Al3Ni2Ce in P6/mmm, K_{Ce} center, 1 in 6
functional: PET-OMat-S (machine-learned potential)
substitutional energy: 3.48 eV

alpha-Pt3Nb, (100) facet, 6.8 Å film
functional: DFT-HSE06
remark: doubtful: it includes the strain energy of another functional's geometry
γ_surf: 1.96 J m⁻²

Sc2GaN3 in Imm2
functional: DFT-r2SCAN
volume per atom: 13.5 Å³/atom

RbNbCl6 in R-3m
functional: PET-MAD-S 1.6 (machine-learned potential)
enthalpy of formation: -1.75 eV per atom

Pt2S3Se in P2/m
functional: rMS-RPBEl
calculated band gap: 0.65 eV

stannite SnHgCu2Se4 in I-42m, Mg_{Cu} center, 1 in 8
functional: DFT-r2SCAN
a: 5.921 Å
cell length c: 11.54 Å
average of the 4 shortest interatomic distances from the doping site: 2.583 Å
lattice volume change on a per-atom basis: 2.378 %

YCu4P2 in P42/mnm, (001) surface, 3.7 Å film
functional: DFT-r2SCAN
calculated band gap: 0.00 eV

V5Ge in Cmmm, (100) facet, 6.2 Å film
functional: r²SCAN+D3(BJ)-ATM+SOC
density of states N(E) averaged over approximately EF ± 0.2 eV: 1.157 states/eV per atom

AlGa3PAs3 in Pmm2
functional: DFT-HSE06
calculated width of the largest electronic gap close to EF: 1.887 eV
calculated E_gap (HOMO-LUMO): 1.887 eV

orthorhombic perovskite YLaO3, Sr_{Y} center, 1 in 8
functional: DFT-HSE06
remark: doubtful: the run may have ended in a false, metastable or unconverged electronic or spin state
maximum local spin moment: 0.202 μB

Hf4Pt4ZnCd3 in P-1
functional: DFT-r2SCAN
enthalpy of formation: -0.80 eV per atom

Zn6Pt4La in P-6m2, V_{Pt}^{×} center (10-fold site), 33-atom cell
functional: DFT-PBEsol
density of states N(E) averaged over approximately EF ± 0.4 eV: 0.377 states/eV per atom